First-principles data

compound	symmetry	theory	remark	ΔH<sub>mix</sub> relative to Mg<sub>2</sub>AsP<sub>3</sub> (C2) and Mg<sub>2</sub>Bi<sub>3</sub>As (C2) [meV/atom]
ordered MgBiAs<sub>0.5</sub>P<sub>0.5</sub>	C2	HSE06	doubtful: the cell and its end members may not have kept one structure	28.25